Computed values

| compound | space group | case | method | remark | result |
|---|---|---|---|---|---|
| rutile MnF2 | P42/mnm | (100) surface, ending in F over Mn | r²SCAN+U | - | filled surface states above valence top 0.47 eV; tensile surface stress averaged over directions 0.4 N/m |
| wurtzite BeO | P63mc | Li on Be's site next to a vacancy of O | PBE0 | Li_Be–v_O(-3) is lower with its parts further apart | binding energy (positive if they attract) (Li_Be(-1) + v_O(-2) → Li_Be–v_O(-3)) -1.01 eV |